Calculated properties

r²SCAN gives one boron atom introduced into the amorphous Ta4N5 structure (in one cell, at the highest saddle of the easiest endless path, with nearby atoms N 1.44, N 1.55, Ta 2.41, Ta 2.47, Ta 2.71 Å away) (remark: a learned potential made the glass) an imaginary vibrational frequency of B in the fixed host (lowest of three modes) of 113 cm⁻¹, a vibrational frequency of B in the fixed host (middle of three modes) of 556 cm⁻¹ and a vibrational frequency of B in the fixed host (highest of three modes) of 873 cm⁻¹.
r²SCAN predicts that one boron atom introduced into the amorphous WSi2 structure (in one cell, at the highest saddle of the easiest endless path, with nearby atoms Si 2.07, Si 2.10, Si 2.11, Si 2.16, W 2.18 Å away) (remark: a learned potential made the glass) has an imaginary vibrational frequency of B in the fixed host (lowest of three modes) of 102 cm⁻¹, a vibrational frequency of B in the fixed host (middle of three modes) of 419 cm⁻¹ and a vibrational frequency of B in the fixed host (highest of three modes) of 653 cm⁻¹.